First-principles data

compound & space group & case & theory & remark & average electron effective mass [mₑ] \\
\hline
SrTaF7 & P21/m & - & GGA-PBEsol & doubtful & 5.66 \\
orthorhombic Al2GaInP3Sb & #46 & - & AK13 & - & 0.25 \\
zinc-blende SiGe & F-43m & +2% uniaxial strain along [001] & WC & - & 0.27 \\
rhombohedral Cl6Na3Sc & #146 & - & r²SCAN & doubtful & 6.65 \\
orthorhombic HfO2 & #29 & -2.25% uniaxial strain along [001] & r²SCAN & - & 1.78 \\
BaNiSe2O8 & R-3 & - & LAK & - & 0.51 \\
triclinic C4H5N3O2 & #1 & +3% uniaxial strain along [100] & rVV10 & doubtful & 2.47 \\
C7H8S & P21 & +2.4% biaxial strain in the (010) plane & HSE06+D3(BJ) & - & 1.27 \\